First-principles data

Y2Ti2O5S2 (space group I4/mmm) / r2SCAN meta-GGA / BTE-calculated LTC along the a axis at 300 K using r2SCAN: 9.01 W/m-K / κL along b at 300 K (r2SCAN, phonon BTE): 9.01 W/m-K / phonon thermal conductivity along the c axis at 300 K from r2SCAN Boltzmann transport calculations: 3.69 W/m-K / mean free path above which phonons carry half of the heat at 300 K (Boltzmann transport, r²SCAN): 26.7 nm / average lattice thermal conductivity κL at 300 K without isotope scattering (Boltzmann transport equation, r2SCAN): 7.26 W/m-K / four-phonon contribution to the total scattering rate of heat-carrying phonons at 300 K (BTE, r2SCAN): 5.8 %
Sr3Ga2O6 (space group I4/mmm) / r2SCAN meta-GGA / BTE-calculated LTC along the a axis at 300 K using r2SCAN: 6.21 W/m-K / κL along b at 300 K (r2SCAN, phonon BTE): 6.21 W/m-K / phonon thermal conductivity along the c axis at 300 K from r2SCAN Boltzmann transport calculations: 4.54 W/m-K / mean free path above which phonons carry half of the heat at 300 K (Boltzmann transport, r²SCAN): 17.0 nm / average lattice thermal conductivity κL at 300 K without isotope scattering (Boltzmann transport equation, r2SCAN): 5.67 W/m-K / four-phonon contribution to the total scattering rate of heat-carrying phonons at 300 K (BTE, r2SCAN): 7.1 %